Simulation summary

TiSi2/CdZnTe2 (001) stack
functional: DFT (r2SCAN)
interface energy: 1.09 J/m²

Mg/GaSb (110) stack
functional: DFT (r2SCAN)
interface energy: 0.06 J/m²

Eu on InP(110)
functional: DFT (r2SCAN)
interface energy: -3.00 J/m²

La2Ni3/CdSe (10-10) stack
functional: DFT (r2SCAN)
interface energy: -1.90 J/m²